Relaxed structures from a DFT study of Si on C's site near the interface of SiO2 on 4H-SiC(1-100)

They can include metastable forms and reference structures, such as a clean host or a free molecule. Learned potentials proposed many of the starting structures, and made any amorphous part.

A periodic cell (C79H4O69Si113, charge +1, net moment 1 μB), relaxed in HSE06:
265
Lattice="12.3112 0 0 0 10.0772 0 -0.1149 0.7693 25.09" pbc="T T T"
Si 7.623 5.19 0.211
Si 4.524 5.311 0.2
C 7.76 7.096 0.203
C 1.485 7.21 0.244
C 4.599 7.222 0.173
H 3.028 10.062 0.184
Si 1.477 5.321 0.332
Si 10.746 5.173 0.378
C 10.739 7.065 0.376
C 6.069 4.609 1.076
Si 3.049 7.796 1.137
Si 6.16 7.802 1.06
Si 6.089 2.722 1.152
Si 9.181 2.728 1.241
Si 12.292 2.679 1.172
Si 3.023 2.818 1.151
C 9.15 4.573 1.157
C 12.299 4.566 1.197
C 3.03 4.711 1.21
Si 9.209 7.789 1.201
Si 12.277 7.791 1.188
C 3.036 9.665 1.208
C 6.161 9.686 1.172
C 9.187 9.685 1.192
C 12.23 9.669 1.206
Si 1.492 0.23 2.05
Si 4.586 0.238 2.029
C 4.546 2.137 2.025
Si 7.658 0.225 2.094
Si 10.717 0.22 2.101
C 1.522 2.122 2.051
C 7.627 2.12 2.078
C 10.739 2.114 2.085
Si 6.101 5.255 2.89
Si 9.175 5.25 2.931
C 3.042 7.179 2.929
C 6.139 7.154 2.863
Si 12.278 5.239 2.963
Si 3.035 5.292 2.966
C 9.199 7.146 2.955
C 12.278 7.139 2.951
Si 1.502 2.749 3.827
Si 7.643 2.747 3.831
Si 10.733 2.744 3.84
Si 4.562 2.752 3.808
C 4.574 4.643 3.827
C 7.636 4.634 3.815
C 10.723 4.632 3.836
Si 1.502 7.789 3.828
Si 4.592 7.794 3.785
Si 7.654 7.776 3.81
Si 10.738 7.772 3.835
C 1.488 9.677 3.83
C 4.583 9.682 3.812
C 1.503 4.639 3.866
C 7.657 9.664 3.85
C 10.725 9.661 3.859
Si 3.035 0.23 4.697
Si 6.114 0.231 4.702
Si 9.191 0.225 4.728
Si 12.266 0.229 4.72
C 3.032 2.127 4.712
C 6.104 2.124 4.695
C 9.19 2.122 4.721
C 12.269 2.127 4.72
Si 1.493 5.275 5.635
Si 4.572 5.276 5.598
Si 7.649 5.273 5.588
Si 10.729 5.272 5.609
C 1.495 7.168 5.616
C 4.58 7.171 5.579
C 7.653 7.163 5.589
C 10.731 7.161 5.611
Si 3.025 2.76 6.475
Si 6.114 2.753 6.452
Si 9.194 2.753 6.487
Si 12.256 2.758 6.485
C 6.11 4.639 6.471
C 9.195 4.642 6.491
C 12.261 4.646 6.532
C 3.035 4.651 6.531
Si 3.04 7.793 6.48
Si 6.119 7.794 6.461
Si 9.191 7.791 6.48
Si 12.259 7.791 6.494
C 3.027 9.684 6.48
C 6.115 9.681 6.476
C 9.193 9.679 6.498
C 12.259 9.68 6.496
Si 4.573 0.241 7.334
C 4.576 2.135 7.321
Si 1.481 0.243 7.36
Si 7.653 0.237 7.359
Si 10.725 0.241 7.382
C 1.473 2.14 7.362
C 7.649 2.129 7.351
C 10.73 2.14 7.399
Si 6.119 5.277 8.227
C 6.128 7.167 8.233
Si 3.038 5.286 8.32
Si 9.199 5.281 8.262
Si 12.248 5.279 8.316
C 3.037 7.178 8.28
C 9.189 7.171 8.258
C 12.243 7.168 8.283
Si 1.45 2.758 9.125
Si 4.588 2.761 9.063
Si 7.649 2.76 9.11
C 7.65 4.646 9.099
Si 1.469 7.803 9.128
Si 4.613 7.802 9.109
Si 7.656 7.8 9.134
C 1.46 9.687 9.14
C 4.578 9.676 9.1
C 7.656 9.685 9.134
Si 10.722 2.77 9.181
C 1.49 4.647 9.245
C 4.603 4.651 9.182
C 10.711 4.661 9.243
Si 10.699 7.802 9.168
C 10.72 9.691 9.159
C 3.028 2.078 9.848
C 6.093 2.123 9.946
C 9.172 2.134 10.02
Si 3.032 10.262 9.956
Si 6.109 10.319 9.974
Si 9.186 10.329 10.034
C 12.264 2.164 10.11
Si 12.237 10.334 10.055
Si 7.674 5.281 10.843
C 1.448 7.216 10.915
C 4.665 7.222 10.899
C 7.661 7.182 10.916
Si 1.342 5.33 11.027
Si 4.811 5.33 10.953
C 10.667 7.204 10.978
Si 10.669 5.316 11.055
Si 3.012 2.591 11.549
Si 6.057 2.721 11.693
Si 3.062 7.784 11.671
C 6.115 9.731 11.743
Si 9.179 2.735 11.79
C 6.274 4.587 11.849
C 9.106 4.615 11.82
Si 12.208 7.843 11.785
Si 6.169 7.871 11.803
C 3.025 9.63 11.762
C 9.182 9.749 11.825
C 12.215 9.693 11.84
Si 12.237 2.816 11.925
Si 9.138 7.878 11.854
C 12.178 4.721 12.033
Si 3.162 5.013 12.415
C 4.486 2.094 12.543
C 1.553 2.111 12.61
C 7.579 2.157 12.629
Si 1.48 10.29 12.599
Si 4.565 10.298 12.619
C 10.695 2.138 12.722
Si 7.618 10.375 12.664
Si 10.703 10.349 12.793
O 3.183 6.895 13.12
O 8.684 4.968 13.181
O 12.15 7.206 13.302
O 6.342 7.528 13.425
Si 7.135 4.472 13.536
O 8.93 7.604 13.476
H 10.621 2.534 13.744
Si 0.013 5.631 13.71
O 3.751 4.44 13.834
O 2.031 2.489 13.92
O 7.287 2.857 13.866
Si 3.659 2.825 14.018
H 4.561 9.835 14.025
O 7.558 9.75 14.17
O 1.514 9.881 14.15
Si 7.612 8.122 14.304
O 1.503 5.614 14.39
O 10.732 9.883 14.366
Si 2.528 6.851 14.692
O 6.467 5.049 14.873
O 11.396 5.181 14.947
O 4.234 2.27 15.367
Si 1.607 8.878 15.403
O 3.722 6.48 15.686
O 7.591 7.792 15.876
O 0.115 8.524 15.916
Si 11.078 9.435 15.893
O 11.191 3.102 16.479
Si 11.58 4.669 16.484
Si 6.508 4.822 16.484
O 2.504 9.674 16.485
O 9.873 8.652 16.589
O 11.45 0.599 16.836
O 8.067 4.785 16.832
Si 4.448 2.63 16.917
O 5.836 3.441 17.013
Si 4.457 6.992 17.036
O 4.804 8.592 16.974
O 0.795 4.788 17.065
O 5.751 6.059 17.206
Si 8.436 8.251 17.217
O 3.27 3.631 17.384
Si 11.807 1.996 17.487
O 10.559 5.435 17.465
Si 3.777 9.771 17.486
O 4.439 1.167 17.607
O 1.089 2.266 17.651
Si 1.744 3.737 17.894
Si 9.027 5.37 17.986
O 7.731 9.505 18.008
O 8.592 6.942 18.197
O 3.398 6.831 18.253
O 11.196 2.182 18.958
O 3.268 9.383 18.965
O 8.87 4.297 19.196
O 1.81 4.164 19.439
Si 3.375 7.863 19.519
Si 8.011 10.129 19.523
O 9.592 9.739 19.612
O 7.882 1.716 19.804
O 4.825 7.705 20.189
O 11.693 8.107 20.344
Si 8.556 3.177 20.355
O 2.075 7.572 20.392
O 7.018 9.252 20.509
Si 11.321 2.126 20.571
Si 10.68 9.331 20.736
Si 1.215 4.282 20.933
O 11.558 10.666 21.025
O 9.911 2.705 21.097
O 0.428 5.702 21.059
Si 0.625 7.312 21.057
Si 6.111 8.014 21.113
O 0.195 3.048 21.151
O 6.926 6.623 21.289
O 7.809 4.127 21.482
O 9.686 8.946 21.941
O 2.457 4.135 21.989
Si 7.812 5.603 22.199
O 9.239 6.407 22.378
O 0.663 7.9 22.549
O 5.479 8.33 22.556
Si 9.375 7.88 23.079
O 2.934 9.003 23.132
Si 2.75 4.525 23.529
Si 1.402 8.809 23.643
Si 4.47 8.951 23.628
O 0.744 10.312 23.692
O 4.977 10.509 23.743
O 4.093 5.442 23.787
O 7.325 5.45 23.75
O 7.643 0.932 23.879
O 10.486 0.898 23.908
O 1.461 5.437 23.932
O 8.004 8.245 23.917
H 10.682 5.512 24.063
O 10.649 8.124 24.057
Si 6.166 1.147 24.567
Si 11.976 1.062 24.576
Si 9.065 1.241 24.617
O 2.861 3.284 24.604
O -0.095 2.678 24.787
O 5.946 2.752 24.767
O 9.079 2.86 24.832

A periodic cell (C79H4O69Si113), relaxed in HSE06:
265
Lattice="12.3112 0 0 0 10.0772 0 -0.1149 0.7693 25.09" pbc="T T T"
Si 7.624 5.19 0.211
Si 4.524 5.312 0.202
C 7.762 7.096 0.204
C 1.485 7.211 0.245
C 4.599 7.223 0.176
H 3.028 10.062 0.184
Si 1.477 5.322 0.335
Si 10.747 5.174 0.379
C 10.74 7.066 0.377
C 6.07 4.609 1.074
Si 3.049 7.796 1.142
Si 6.161 7.802 1.064
Si 6.09 2.723 1.153
Si 9.182 2.728 1.242
Si 12.292 2.679 1.174
Si 3.023 2.818 1.153
C 9.151 4.573 1.154
C 12.299 4.567 1.197
C 3.03 4.711 1.209
Si 9.21 7.788 1.204
Si 12.277 7.791 1.192
C 3.036 9.665 1.208
C 6.162 9.686 1.172
C 9.187 9.685 1.191
C 12.231 9.669 1.206
Si 4.586 0.238 2.032
C 1.522 2.122 2.049
C 4.547 2.137 2.023
Si 1.493 0.23 2.053
Si 7.659 0.224 2.097
Si 10.717 0.22 2.104
C 7.628 2.12 2.076
C 10.739 2.114 2.083
Si 9.176 5.249 2.932
Si 6.102 5.255 2.892
C 3.042 7.178 2.93
C 6.14 7.154 2.862
Si 12.278 5.239 2.966
Si 3.036 5.291 2.969
C 9.2 7.145 2.954
C 12.278 7.139 2.952
Si 1.502 2.748 3.829
Si 7.644 2.746 3.833
Si 10.733 2.744 3.842
Si 4.562 2.751 3.81
C 4.575 4.642 3.824
C 7.638 4.633 3.811
C 10.723 4.631 3.833
Si 1.502 7.788 3.833
Si 4.592 7.793 3.79
Si 7.655 7.775 3.814
Si 10.738 7.771 3.84
C 1.488 9.676 3.829
C 4.583 9.681 3.811
C 7.658 9.663 3.849
C 1.503 4.638 3.864
C 10.725 9.66 3.857
Si 3.035 0.229 4.702
Si 6.114 0.229 4.706
Si 9.191 0.224 4.732
Si 12.266 0.228 4.723
C 3.033 2.126 4.709
C 6.105 2.122 4.691
C 9.19 2.121 4.718
C 12.269 2.126 4.717
Si 1.493 5.273 5.638
Si 4.573 5.274 5.6
Si 7.651 5.27 5.589
Si 10.729 5.27 5.612
C 1.495 7.167 5.616
C 4.58 7.17 5.579
C 7.653 7.161 5.587
C 10.731 7.159 5.61
Si 3.025 2.758 6.479
Si 6.113 2.751 6.454
Si 9.193 2.751 6.49
Si 12.257 2.757 6.488
C 3.035 4.649 6.525
C 6.114 4.637 6.462
C 9.195 4.64 6.488
C 12.259 4.645 6.527
Si 3.039 7.792 6.489
Si 6.118 7.792 6.468
Si 9.19 7.789 6.484
Si 12.26 7.789 6.501
C 3.026 9.682 6.478
C 6.115 9.679 6.473
C 9.192 9.676 6.497
C 12.258 9.679 6.493
Si 4.573 0.238 7.34
C 4.577 2.132 7.316
C 7.649 2.125 7.348
Si 1.48 0.244 7.364
Si 7.652 0.233 7.363
Si 10.725 0.238 7.386
C 1.472 2.141 7.358
C 10.729 2.138 7.395
Si 6.119 5.273 8.223
C 6.127 7.162 8.233
Si 3.039 5.285 8.321
Si 9.199 5.276 8.267
Si 12.252 5.276 8.319
C 3.034 7.177 8.28
C 9.188 7.167 8.255
C 12.243 7.165 8.283
Si 1.46 2.759 9.133
Si 4.58 2.758 9.069
Si 7.644 2.754 9.115
C 7.65 4.64 9.093
Si 1.468 7.806 9.142
Si 4.609 7.797 9.124
Si 7.654 7.794 9.138
C 1.456 9.683 9.131
C 4.579 9.667 9.094
C 7.655 9.68 9.133
Si 10.725 2.766 9.184
C 1.49 4.652 9.237
C 4.61 4.652 9.161
C 10.712 4.657 9.241
Si 10.698 7.797 9.17
C 10.719 9.688 9.157
C 3.029 2.056 9.832
C 6.09 2.115 9.943
C 9.171 2.13 10.016
Si 3.029 10.261 9.951
Si 6.103 10.31 9.979
Si 9.185 10.324 10.035
C 12.263 2.161 10.102
Si 12.241 10.331 10.059
Si 7.668 5.269 10.843
Si 4.8 5.34 10.942
C 1.439 7.233 10.923
C 4.659 7.218 10.907
C 7.66 7.171 10.914
Si 1.352 5.365 11.027
C 10.662 7.196 10.971
Si 10.674 5.309 11.062
Si 3.007 2.55 11.555
Si 6.035 2.702 11.701
Si 3.059 7.788 11.718
C 3.019 9.638 11.731
C 6.119 9.711 11.741
Si 9.176 2.73 11.79
C 6.265 4.577 11.842
C 9.103 4.609 11.816
Si 12.201 7.844 11.781
Si 6.164 7.857 11.801
Si 9.138 7.871 11.85
C 9.18 9.744 11.823
C 12.206 9.686 11.838
Si -0.056 2.804 11.926
C 12.187 4.72 12.029
Si 3.14 4.692 12.215
C 1.535 2.04 12.612
C 4.498 2.027 12.556
C 7.575 2.151 12.624
Si 1.479 10.257 12.616
Si 4.558 10.26 12.626
C 10.695 2.138 12.713
Si 7.611 10.369 12.659
Si 10.705 10.35 12.788
O 8.675 4.965 13.176
O 3.216 7.237 13.244
O 12.118 7.211 13.297
O 6.358 7.509 13.421
Si 7.122 4.469 13.524
O 8.94 7.602 13.476
H 10.623 2.536 13.733
Si 0.042 5.644 13.696
O 3.753 4.454 13.752
O 2.036 2.482 13.903
O 7.285 2.854 13.861
Si 3.662 2.84 13.985
H 4.553 9.747 14.015
O 7.56 9.743 14.168
O 1.504 9.816 14.16
O 1.532 5.653 14.349
Si 7.615 8.116 14.296
O 10.728 9.893 14.368
Si 2.56 6.877 14.689
O 6.472 5.045 14.873
O 11.426 5.19 14.943
O 4.221 2.319 15.362
Si 1.599 8.846 15.443
O 3.723 6.432 15.706
O 7.59 7.791 15.874
Si 11.07 9.45 15.894
O 0.092 8.532 15.958
O 11.192 3.123 16.486
Si 11.593 4.689 16.475
Si 6.508 4.83 16.481
O 2.465 9.705 16.519
O 9.857 8.679 16.596
O 11.426 0.621 16.84
O 8.069 4.789 16.835
Si 4.448 2.642 16.908
O 5.838 3.451 17.023
Si 4.452 6.984 17.028
O 4.78 8.591 16.958
O 0.803 4.801 17.073
O 5.764 6.07 17.215
Si 8.427 8.257 17.211
O 3.277 3.633 17.416
Si 11.803 2.011 17.486
O 10.565 5.452 17.457
Si 3.766 9.781 17.475
O 4.446 1.172 17.589
O 1.085 2.277 17.661
Si 1.747 3.746 17.897
Si 9.033 5.381 17.976
O 7.719 9.506 18.016
O 8.594 6.95 18.197
O 3.412 6.833 18.268
O 11.193 2.197 18.962
O 3.291 9.397 18.972
O 8.882 4.309 19.196
O 1.803 4.171 19.445
Si 3.384 7.875 19.518
Si 8.006 10.136 19.521
O 9.588 9.751 19.617
O 7.881 1.726 19.8
O 4.825 7.713 20.211
Si 8.558 3.188 20.347
O 11.695 8.12 20.345
O 2.078 7.59 20.391
O 7.019 9.266 20.521
Si 11.318 2.137 20.571
Si 10.679 9.341 20.736
Si 1.211 4.292 20.935
O 11.556 10.677 21.028
O 9.907 2.711 21.101
O 0.43 5.715 21.063
Si 0.631 7.325 21.054
Si 6.114 8.025 21.121
O 0.187 3.061 21.161
O 6.934 6.635 21.293
O 7.808 4.137 21.476
O 9.69 8.949 21.942
O 2.454 4.14 21.992
Si 7.816 5.609 22.197
O 9.245 6.41 22.379
O 0.666 7.908 22.548
O 5.49 8.334 22.57
Si 9.38 7.883 23.081
O 2.937 9.005 23.135
Si 2.748 4.529 23.531
Si 1.404 8.812 23.646
Si 4.472 8.953 23.635
O 7.33 5.454 23.748
O 0.747 10.315 23.693
O 4.975 10.513 23.745
O 4.092 5.445 23.787
O 7.643 0.932 23.88
O 10.487 0.897 23.909
O 1.46 5.441 23.932
O 8.009 8.246 23.918
H 10.688 5.517 24.062
O 10.654 8.127 24.059
Si 6.167 1.147 24.57
Si 11.976 1.062 24.579
Si 9.066 1.24 24.619
O 2.86 3.287 24.603
O -0.095 2.678 24.787
O 5.947 2.753 24.766
O 9.079 2.859 24.831

A periodic cell (C79H4O69Si113, charge +3, net moment 1 μB), relaxed in HSE06:
265
Lattice="12.3112 0 0 0 10.0772 0 -0.1149 0.7693 25.09" pbc="T T T"
Si 7.62 5.185 0.204
Si 4.522 5.308 0.197
C 7.756 7.091 0.199
C 1.48 7.204 0.244
C 4.594 7.218 0.174
H 3.023 10.056 0.181
Si 1.474 5.315 0.326
Si 10.741 5.169 0.372
C 10.734 7.06 0.375
Si 6.086 2.718 1.146
Si 3.02 2.813 1.146
C 6.067 4.604 1.075
Si 3.044 7.79 1.131
Si 6.157 7.798 1.052
Si 9.177 2.724 1.236
Si 12.288 2.674 1.165
C 9.146 4.568 1.157
C 12.295 4.561 1.195
C 3.026 4.705 1.209
Si 9.204 7.784 1.196
Si 12.272 7.786 1.182
C 3.031 9.659 1.206
C 6.156 9.682 1.169
C 9.182 9.68 1.188
C 12.226 9.664 1.203
Si 1.487 0.225 2.04
Si 4.583 0.233 2.019
C 1.518 2.117 2.049
C 4.543 2.131 2.024
Si 7.654 0.22 2.085
Si 10.712 0.215 2.092
C 7.623 2.115 2.078
C 10.735 2.108 2.083
Si 9.169 5.245 2.925
Si 6.098 5.25 2.881
C 6.135 7.149 2.862
C 3.038 7.172 2.93
Si 12.273 5.233 2.955
Si 3.031 5.286 2.959
C 9.194 7.139 2.956
C 12.273 7.133 2.952
Si 1.497 2.743 3.817
Si 4.558 2.746 3.799
Si 7.639 2.741 3.824
Si 10.728 2.738 3.831
C 4.57 4.636 3.827
C 7.63 4.628 3.819
C 10.719 4.625 3.837
Si 1.497 7.783 3.816
Si 4.589 7.788 3.773
Si 7.649 7.77 3.801
Si 10.733 7.766 3.827
C 1.484 9.67 3.829
C 4.579 9.675 3.81
C 7.653 9.657 3.849
C 1.498 4.632 3.866
C 10.72 9.654 3.857
Si 3.031 0.224 4.682
Si 6.11 0.224 4.69
Si 9.186 0.219 4.718
Si 12.26 0.223 4.706
C 3.028 2.12 4.71
C 6.099 2.117 4.696
C 9.186 2.115 4.721
C 12.264 2.119 4.719
Si 1.487 5.269 5.623
Si 4.568 5.269 5.586
Si 7.642 5.266 5.584
Si 10.721 5.266 5.6
C 1.489 7.161 5.617
C 4.576 7.163 5.579
C 7.648 7.155 5.593
C 10.725 7.153 5.614
Si 6.111 2.745 6.442
Si 9.188 2.746 6.477
Si 12.248 2.749 6.472
Si 3.02 2.751 6.461
C 3.031 4.641 6.529
C 6.097 4.631 6.483
C 9.187 4.635 6.494
C 12.256 4.637 6.533
Si 3.036 7.787 6.461
Si 6.115 7.786 6.451
Si 9.185 7.785 6.473
Si 12.254 7.784 6.483
C 3.023 9.676 6.479
C 6.112 9.672 6.476
C 9.188 9.672 6.5
C 12.252 9.671 6.495
Si 1.474 0.233 7.338
Si 4.572 0.231 7.315
Si 7.65 0.229 7.349
C 4.571 2.126 7.322
Si 10.719 0.234 7.371
C 1.467 2.13 7.36
C 7.644 2.122 7.352
C 10.726 2.133 7.401
Si 6.115 5.272 8.229
C 6.123 7.156 8.24
Si 3.033 5.278 8.296
Si 9.187 5.275 8.253
Si 12.231 5.274 8.3
C 3.033 7.166 8.277
C 9.184 7.165 8.265
C 12.239 7.159 8.292
Si 4.598 2.751 9.049
Si 1.433 2.746 9.105
Si 7.649 2.751 9.1
C 7.639 4.639 9.11
Si 1.47 7.79 9.108
Si 4.606 7.781 9.092
Si 7.653 7.796 9.132
C 1.45 9.671 9.136
C 4.581 9.657 9.098
C 7.653 9.678 9.136
Si 10.711 2.761 9.17
C 1.493 4.633 9.238
C 4.572 4.638 9.217
C 10.702 4.654 9.243
Si 10.693 7.798 9.164
C 10.716 9.685 9.162
C 3.022 2.064 9.821
C 6.088 2.112 9.945
Si 3.027 10.228 9.904
C 9.167 2.129 10.025
Si 6.111 10.306 9.967
Si 9.181 10.323 10.031
Si 12.229 10.326 10.045
C 12.264 2.155 10.109
Si 7.651 5.287 10.84
C 1.47 7.203 10.934
C 4.644 7.2 10.917
C 7.652 7.181 10.923
Si 1.339 5.326 10.968
Si 4.776 5.324 10.968
Si 10.648 5.319 11.032
C 10.668 7.203 10.99
Si 3.025 2.284 11.537
Si 3.07 7.834 11.644
Si 6.072 2.719 11.674
C 6.11 9.722 11.745
Si 9.174 2.731 11.789
C 9.085 4.612 11.829
Si 12.206 7.845 11.787
Si 6.173 7.86 11.822
C 3.022 9.669 11.76
C 9.178 9.747 11.827
C 12.215 9.696 11.846
Si 12.226 2.81 11.902
C 6.225 4.585 11.87
Si 9.131 7.876 11.867
C 12.196 4.713 12.003
C 4.493 2.109 12.541
C 1.567 2.163 12.621
C 7.573 2.155 12.632
Si 1.459 10.29 12.614
Si 4.588 10.285 12.633
C 10.7 2.143 12.722
Si 7.62 10.369 12.67
Si 2.991 5.277 12.779
Si 10.689 10.351 12.797
O 8.672 4.962 13.189
O 3.25 7.002 13.173
O 12.195 7.206 13.31
O 6.333 7.527 13.441
O 8.922 7.602 13.487
Si 7.128 4.469 13.562
Si 0.03 5.622 13.646
H 10.63 2.536 13.745
O 3.852 4.431 13.843
O 2.049 2.552 13.915
O 7.262 2.849 13.866
Si 3.695 2.824 14.037
H 4.55 9.861 14.048
O 1.679 5.604 14.117
O 7.547 9.748 14.173
O 1.538 9.92 14.168
Si 7.608 8.121 14.329
O 10.725 9.89 14.363
Si 2.529 6.965 14.771
O 6.463 5.053 14.888
O 11.558 5.208 14.959
O 4.258 2.249 15.373
Si 1.566 8.971 15.467
O 3.692 6.488 15.723
O 7.58 7.794 15.895
O 0.089 8.555 15.922
Si 11.042 9.469 15.908
O 11.227 3.136 16.48
Si 11.636 4.692 16.515
Si 6.531 4.825 16.506
O 2.506 9.715 16.518
O 9.847 8.679 16.588
O 11.454 0.638 16.813
O 8.092 4.811 16.825
Si 4.48 2.625 16.935
O 5.869 3.432 17.007
O 4.788 8.591 16.976
O 0.864 4.815 17.051
Si 4.459 6.993 17.089
O 5.745 6.051 17.214
Si 8.422 8.262 17.245
O 3.302 3.633 17.373
O 10.587 5.473 17.441
Si 11.824 2.021 17.497
Si 3.791 9.778 17.53
O 4.465 1.166 17.623
O 1.111 2.282 17.631
Si 1.781 3.741 17.908
Si 9.056 5.381 17.993
O 7.712 9.512 18.02
O 8.607 6.947 18.204
O 3.387 6.836 18.279
O 11.218 2.198 18.96
O 3.265 9.384 18.99
O 8.907 4.294 19.181
O 1.83 4.161 19.444
Si 8.011 10.138 19.54
Si 3.373 7.864 19.56
O 9.591 9.735 19.604
O 7.892 1.725 19.8
O 4.837 7.71 20.186
O 11.687 8.098 20.341
Si 8.571 3.182 20.355
O 2.069 7.574 20.414
O 7.019 9.262 20.521
Si 11.333 2.123 20.581
Si 10.678 9.326 20.735
Si 1.225 4.278 20.943
O 0.428 5.693 21.05
O 11.563 10.659 21.013
O 9.924 2.705 21.097
Si 0.612 7.304 21.067
Si 6.119 8.018 21.124
O 0.213 3.039 21.153
O 6.935 6.628 21.286
O 7.82 4.138 21.465
O 9.683 8.951 21.94
O 2.47 4.134 21.988
Si 7.818 5.607 22.197
O 9.244 6.41 22.38
O 0.645 7.889 22.558
O 5.474 8.323 22.561
Si 9.374 7.883 23.079
O 2.927 8.99 23.128
Si 2.755 4.519 23.53
Si 1.395 8.803 23.641
Si 4.461 8.947 23.627
O 7.327 5.445 23.746
O 0.741 10.307 23.689
O 4.966 10.505 23.743
O 4.096 5.436 23.789
O 7.637 0.927 23.875
O 10.481 0.895 23.903
O 1.462 5.427 23.93
O 8.001 8.245 23.917
H 10.678 5.505 24.058
O 10.646 8.128 24.06
Si 6.16 1.143 24.558
Si 11.971 1.057 24.569
Si 9.059 1.237 24.608
O 2.862 3.277 24.604
O -0.098 2.672 24.786
O 5.941 2.748 24.765
O 9.073 2.855 24.831
